Pt5Al6 in Immm was studied in LDA (remark: doubtful: it includes the strain energy of another functional's geometry), where its formation energy equals -0.9 eV per atom.

Within r2SCAN+D3(BJ), C9H4BrN3S2 in P21/c is found to have a formation energy of 0.1 eV per atom.

MgCo2Pb in P4/mmm was studied in r²SCAN, where its formation energy equals 0.4 eV per atom.

Within r²SCAN, BaSiOSe2 in P212121 is found to have a formation energy of -2.1 eV per atom.